[GGA-PBE] ordered BaZr0.5Ti0.5O3 (P4/mmm, #123), uniaxial ε_[001] = +2%, ε_⊥ = 0: total energy per atom referenced to zero strain = 4.466 meV/atom, uniaxial stress σ (positive in tension) = 5.066 GPa
[PBE+U] RbCrMo2O8 (P-3, #147): largest atomic spin magnetic moment = 2.880 μB
[GFN1-xTB (tight binding)] TiSi3C4 (R3m): calculated minimum direct energy gap = 0.993 eV
[PBE+D3(BJ)] VPt2Se6 (C2/m, #12), under biaxial strain of -4.5% in the (001) plane, other dimensions fixed: avg. NN distance r_NN = 2.479 angstrom, distance from platinum to the closest atom in its first coordination shell = 2.485 angstrom, distance from Pt to its farthest first-shell neighbor = 2.511 angstrom
[PET-OMat-S (machine-learned potential)] Fe5Co3Mn2 (P4/mmm, #123) (remark: without LO-TO splitting): highest phonon wavenumber at q = 0 (without LO–TO splitting) = 281 cm⁻¹
[GGA-PBE] chalcopyrite CuAlSe2: calculated minimum direct energy gap = 1.028 eV; vs experiment: band gap 2.6 eV
[PET-OMAD-S (machine-learned potential)] ordered Cd0.5Zn0.5S0.5Se0.5 (P3m1, #156): heat of formation = -0.64 eV per atom
[PET-OMAD-S (machine-learned potential)] TaNb3P4 (C2), -1.5% biaxial strain in the (010) plane: total energy per atom referenced to zero strain = 7.581 meV/atom, average in-plane normal stress (+ tensile, − compressive) = -5.140 GPa
[GGA-PBE] ordered Hf0.25Zr0.25Ti0.5O2 (P2, #3): m_e* = 0.77 m_e
[GGA-PBEsol] Ta2O5 (Pbam): ρ = 6.019 g/cm³, avg. NN distance r_NN = 1.864 angstrom, lattice constant a = 5.709 angstrom, unit-cell parameter b = 11.95 angstrom, length of lattice vector c = 3.574 angstrom, shortest interatomic distance involving Ta = 1.821 angstrom; vs experiment: Ta2O5 (phase not stated): density 8.2 g/cm³ (given as specific gravity)
[PBE+D3(BJ)] nevskite (BiSe) (P-3m1, #164), +1% (0001) biaxial strain: total energy per atom referenced to zero strain = 1.258 meV/atom, average in-plane normal stress (+ tensile, − compressive) = 0.754 GPa
[LDA] GeSiO4 (Cmmm): calculated minimum direct energy gap = 3.206 eV
[GGA-PBEsol] GaB2PAs2 (P3m1, #156): lowest zone-centre optic mode frequency (negative when imaginary) = 75.54 cm⁻¹
[WC] In2Al4N3As3 (Cm, #8): V/N = 17.7 Å^3/atom
[GGA-PBEsol] Hf2TiNiSi8 (Pm, #6): distance from nickel to the closest atom in its first coordination shell = 2.269 angstrom, distance from Ni to its farthest first-shell neighbor = 2.373 angstrom
[MACE-MPA-0 (machine-learned potential)] In4Al2B2Sb3As5 (Amm2): heat of formation = 0.00 eV per atom
[revPBE] ordered Mg0.25Zn0.75O (Pmm2, #25): m_e* = 0.23 m_e
[PBE+U] Eu2AuIn3 (Cmcm, #63): net magnetization = 0.00 Bohr magnetons per atom
[GGA-PBEsol] CaMnSSe (Cm, #8), +1.6% uniaxial strain parallel to [100]: largest atomic spin magnetic moment = 4.143 μB, total energy per atom referenced to zero strain = 1.156 meV/atom, uniaxial stress σ (positive in tension) = 1.190 GPa
[GGA-PBEsol] W3Pt (Cmmm, #65), under 4.5 GPa: electronic DOS in a window of about ±0.2 eV centered on the Fermi energy = 0.541 states/eV per atom, average band velocity magnitude at E_F = 5.704 10⁵ m/s
[PET-MAD-S 1.6 (machine-learned potential)] ordered Sc0.625Al0.375N (R-3m, #166), under 4 GPa: V/N = 10.0 Å^3/atom
[PET-OMat-S (machine-learned potential)] Zr3N4 (I-43d, #220): V/N = 16.0 Å^3/atom
[GGA-PBE] VPtTe4 (P2/m, #10), -2.4% (001) biaxial strain: electronic DOS in a window of about ±0.2 eV centered on the Fermi energy = 0.487 states/eV per atom, spin polarization near E_F = 37.28 %, largest atomic spin magnetic moment = 2.047 μB
[GGA-PBEsol] ordered PbZr0.5Ti0.5O3 (P4mm, #99), +1.6% uniaxial strain parallel to [100]: total energy per atom referenced to zero strain = 1.900 meV/atom, uniaxial stress σ (positive in tension) = 2.949 GPa
[LDA] ordered ZrS0.25Se1.5Te0.25 (Pm, #6): electronic DOS in a window of about ±0.4 eV centered on the Fermi energy = 0.403 states/eV per atom
[PET-OMAD-S (machine-learned potential)] YInAlP3 (I4mm, #107): lowest zone-centre optic mode frequency (negative when imaginary) = -104.6 cm⁻¹
[HSE06@PBE] PbF2 (P42/mnm), at 2.5 GPa: calculated band gap = 4.67 eV; vs experiment: PbF2 (CaF2 type, Fm-3m) at ambient pressure: band gap 5.0 eV (approximate)
[SevenNet-l3i5 (machine-learned potential)] LaYGa2S6 (P4/mmm, #123) (remark: without LO-TO splitting): highest phonon wavenumber at q = 0 (without LO–TO splitting) = 361 cm⁻¹
[PET-MAD-S 1.6 (machine-learned potential)] Y5Sb3 (P6_3/mcm, #193), +2% uniaxial strain parallel to [1-100]: total energy per atom referenced to zero strain = 3.647 meV/atom, uniaxial stress σ (positive in tension) = 2.125 GPa
[LDA] YGe2TaO8 (I-4m2) (remark: doubtful: it includes the strain energy of another functional's geometry): heat of formation = -2.70 eV per atom
[GGA-PBE] ordered Ge0.25Si0.75 (P3m1, #156), under biaxial strain of +3% in the (0001) plane, other dimensions fixed: avg. NN distance r_NN = 2.427 angstrom, distance from germanium to the closest atom in its first coordination shell = 2.462 angstrom, distance from Ge to its farthest first-shell neighbor = 2.466 angstrom
[GGA-PBEsol] Ru2CoNi (Pmmm, #47) (remark: doubtful: it includes the strain energy of another functional's geometry): heat of formation = 0.18 eV per atom